Relaxed structures from a DFT study of CH2 adsorbed on Mo(110) precovered with 6.2 I per nm²

They can include metastable forms and reference structures, such as a clean host or a free molecule. Learned potentials proposed many of the starting structures, and made any amorphous part.

A slab (CH2I7Mo64), relaxed in rev-vdW-DF2 with the first 32 atoms held:
74
Lattice="10.9074 0 0 -3.6358 10.2836 0 0 0 22.5" pbc="T T F"
Mo 0 0 6
Mo 2.727 0 6
Mo 5.454 0 6
Mo 8.181 0 6
Mo -0.909 2.571 6
Mo 1.818 2.571 6
Mo 4.545 2.571 6
Mo 7.272 2.571 6
Mo -1.818 5.142 6
Mo 0.909 5.142 6
Mo 3.636 5.142 6
Mo 6.363 5.142 6
Mo -2.727 7.713 6
Mo 0 7.713 6
Mo 2.727 7.713 6
Mo 5.454 7.713 6
Mo 0.909 1.285 8.226
Mo 3.636 1.285 8.226
Mo 6.363 1.285 8.226
Mo 9.089 1.285 8.226
Mo 0 3.856 8.226
Mo 2.727 3.856 8.226
Mo 5.454 3.856 8.226
Mo 8.181 3.856 8.226
Mo -0.909 6.427 8.226
Mo 1.818 6.427 8.226
Mo 4.545 6.427 8.226
Mo 7.272 6.427 8.226
Mo -1.818 8.998 8.226
Mo 0.909 8.998 8.226
Mo 3.636 8.998 8.226
Mo 6.363 8.998 8.226
Mo 2.699 0.003 10.43
Mo 4.554 2.564 10.445
Mo 6.35 5.167 10.43
Mo -0.002 0.004 10.466
Mo 5.455 0.001 10.474
Mo 1.811 2.569 10.47
Mo 7.271 2.57 10.474
Mo 9.984 2.578 10.461
Mo -1.817 5.138 10.475
Mo 0.924 5.131 10.452
Mo 3.635 5.149 10.47
Mo -2.711 7.701 10.462
Mo 0.004 7.713 10.475
Mo 2.715 7.724 10.461
Mo 5.449 7.713 10.466
Mo 4.569 10.267 10.453
Mo 2.747 3.842 12.535
Mo -0.841 6.38 12.545
Mo 6.418 8.959 12.54
Mo 6.437 1.233 12.575
Mo 0.861 1.323 12.565
Mo 8.111 3.894 12.555
Mo 4.494 6.46 12.565
Mo 0.85 9.052 12.555
Mo 3.669 1.276 12.729
Mo 5.474 3.828 12.729
Mo 7.246 6.404 12.739
Mo -1.805 9.03 12.739
Mo 9.086 1.283 12.772
Mo 0.001 3.846 12.763
Mo 1.828 6.43 12.763
Mo 3.636 9.003 12.773
C 5.155 2.139 14.11
H 6.055 1.502 14.489
I 2.046 0.647 14.991
I 9.105 3.147 15.008
I 1.723 4.566 15.003
I 5.525 5.568 14.991
I -1.925 7.146 14.958
I 1.886 8.363 15.008
I 5.447 9.645 15.008
H 4.732 2.439 15.079

A slab (CH2I7Mo64), relaxed in rev-vdW-DF2 with the first 32 atoms held:
74
Lattice="10.9074 0 0 -3.6358 10.2836 0 0 0 22.5" pbc="T T F"
Mo 0 0 6
Mo 2.727 0 6
Mo 5.454 0 6
Mo 8.181 0 6
Mo -0.909 2.571 6
Mo 1.818 2.571 6
Mo 4.545 2.571 6
Mo 7.272 2.571 6
Mo -1.818 5.142 6
Mo 0.909 5.142 6
Mo 3.636 5.142 6
Mo 6.363 5.142 6
Mo -2.727 7.713 6
Mo 0 7.713 6
Mo 2.727 7.713 6
Mo 5.454 7.713 6
Mo 0.909 1.285 8.226
Mo 3.636 1.285 8.226
Mo 6.363 1.285 8.226
Mo 9.089 1.285 8.226
Mo 0 3.856 8.226
Mo 2.727 3.856 8.226
Mo 5.454 3.856 8.226
Mo 8.181 3.856 8.226
Mo -0.909 6.427 8.226
Mo 1.818 6.427 8.226
Mo 4.545 6.427 8.226
Mo 7.272 6.427 8.226
Mo -1.818 8.998 8.226
Mo 0.909 8.998 8.226
Mo 3.636 8.998 8.226
Mo 6.363 8.998 8.226
Mo 8.168 0.025 10.429
Mo 0.88 5.146 10.43
Mo 2.736 7.706 10.446
Mo 5.454 0.007 10.47
Mo -0.893 2.56 10.463
Mo 1.822 2.571 10.475
Mo 4.534 2.582 10.461
Mo 7.267 2.571 10.466
Mo -1.82 5.146 10.466
Mo 3.637 5.142 10.475
Mo 6.387 5.125 10.453
Mo -0.007 7.711 10.469
Mo 5.453 7.712 10.475
Mo 8.167 7.72 10.461
Mo -3.634 10.281 10.476
Mo -0.894 10.274 10.451
Mo 0.978 1.237 12.545
Mo 8.234 3.818 12.539
Mo 0.928 8.984 12.534
Mo 6.312 1.318 12.566
Mo 2.668 3.912 12.555
Mo 4.617 6.375 12.575
Mo -0.958 6.464 12.565
Mo 6.291 9.036 12.555
Mo 9.064 1.263 12.739
Mo 0.013 3.889 12.738
Mo 1.85 6.417 12.73
Mo 3.657 8.97 12.731
Mo 3.646 1.288 12.764
Mo 5.456 3.86 12.772
Mo 7.268 6.425 12.772
Mo -1.817 8.987 12.762
C 3.337 7.28 14.109
H 4.239 6.646 14.486
I 7.344 0.427 14.992
I -0.107 2.003 14.956
I 3.704 3.223 15.008
I 7.265 4.503 15.008
I 0.227 5.788 14.991
I 7.288 8.288 15.008
I -0.094 9.71 15.004
H 2.913 7.576 15.079
